Q: What does r2SCAN+rVV10//rev-vdW-DF2 give for HN(CH₃)₂(ads) → N(CH₃)₂(ads) + H(ads) on Si-terminated Mo₃Si(110) (remark: the same calculation in rev-vdW-DF2 missed its lab check)?
A: The activation barrier from the adsorbed reactant is 1.23 eV and the energy of the transition state relative to the gas-phase reactant is -0.07 eV.

Task: estimate the rev-vdW-DF2//PBE0-D3(BJ) result for the gas-phase reaction Al(acac)I2 → Al(CH3)I2 + CH3C(O)CHCO (acac: acetylacetonate) (remark: the same calculation in ωB97M-V missed its lab check on main-group barriers; the saddle lies below the separated products; a bond opens before this saddle, over an unknown barrier).
Answer: activation enthalpy at 298 K (one step) 257.1 kJ/mol

Task: estimate the transition-state theory with Eckart tunneling on ωB97M-V//ωB97X-D3(BJ) result for the gas-phase proton-transfer reaction SiCl₄ + H₂O₂ → SiCl₃OOH + HCl (remark: this method missed its lab check on rates).
Answer: log10 of the rate constant in cm³ molecule⁻¹ s⁻¹ (100 °C, high-pressure limit) -28.0, log10 of the rate constant in cm³ molecule⁻¹ s⁻¹ (200 °C, high-pressure limit) -25.0, log10 of the rate constant in cm³ molecule⁻¹ s⁻¹ (300 °C, high-pressure limit) -23.0 and log10 of the rate constant in cm³ molecule⁻¹ s⁻¹ (400 °C, high-pressure limit) -21.6

Task: estimate the ωB97M-V/SMD//B3LYP-D4 with 12 explicit outer waters result for the aqueous equilibrium [VO2(OH)2]⁻ + HF ⇌ [VO2F(OH)]⁻ + H2O (remark: not checked against measurements, and ωB97M-V/SMD's mean absolute error on binding constants is 1.8 log units).
Answer: log10 of the equilibrium constant at 25 °C 4.2 and standard Gibbs energy of reaction at 25 °C -24.1 kJ/mol